Computed values

Compound & Space group & System & Theory & Remark & Result \\
\hline
Ca9CdO10 & C2/m & interstitial Cd & HSE06 & further charges may be stable & transition level above valence band (+2/+1) 4.32 eV; transition level below conduction band (+2/+1) 0.77 eV; transition level above valence band (+1/0) 4.38 eV; transition level below conduction band (+1/0) 0.71 eV \\
YSi3N5 & P212121 & interstitial N & r2SCAN with HSE06 band edges & - & unpaired electrons (charge +1) 0.00; unpaired electrons (charge 0) 1; unpaired electrons (charge -1) 0.00; unpaired electrons (charge -3) 0.00 \\
P6Rb4Se18Th2 & #2 & F_Se defect, 2i position, fractional coordinates 0.27, 0.03, 0.98 & HSE06 & - & transition level above valence band (+1/-1) 1.42 eV; transition level below conduction band (+1/-1) 0.92 eV \\
AsSiTe3 (10-17) surface & #148 & Te termination above Te (out of SiTe), Si (out of SiTe), As, Te and Te, from the bulk band edges & HSE06 & - & electron affinity 4.0 eV \\
EuSn3 (100) surface & #221 & a half layer of EuSn termination above 2 Sn & r2SCAN & - & outer atoms move out from slab middle (Eu) -0.29 Å; outer atoms move out from slab middle (Sn) -0.37 Å \\
CaIr2P2 & #154 & V_Ca defect, at the chemical potential limit most favorable to the defect & r2SCAN with HSE06 band edges & further charges may be stable & formation energy with Fermi level at valence band top (charge -2) 1.72 eV \\
Ag3CuIn4Te8 (001) surface & #81 & a half layer of AgIn termination above 2 Te, AgIn, 2 Te and CuIn, from the bulk band edges & r2SCAN+rVV10 & - & ionization potential 4.9 eV \\
Al4Ba2Ga3Mg (001) surface & #115 & a half layer of Ba termination above Ga & r2SCAN & - & work function 2.0 eV \\
ordered In0.25Al0.75Sb (110) surface & #215 & InAlSb2 termination above Al2Sb2, from the bulk band edges & r2SCAN+rVV10 & - & electron affinity 3.8 eV \\
Ga2SbSe4 & #126 & Br_Se defect & r2SCAN+rVV10 with HSE06 band edges & - & emission width at 300 K (hole capture at charge -3) 0.24 eV \\
wurtzite AlN & #186 & Ga_Al-H_i associate & HSE06 & - & metastable transition level above valence band (+1/0) 4.06 eV; metastable transition level below conduction band (+1/0) 1.54 eV; metastable transition level above valence band (0/-1) 2.37 eV; metastable transition level below conduction band (0/-1) 3.23 eV \\
CsAs2Se3 & Pnma & F on Se's site, site 8d at 0.12 0.51 0.34 & HSE06 & - & transition level above valence band (+1/0) 1.54 eV; transition level below conduction band (+1/0) 0.54 eV; transition level above valence band (0/-1) 1.68 eV; transition level below conduction band (0/-1) 0.40 eV \\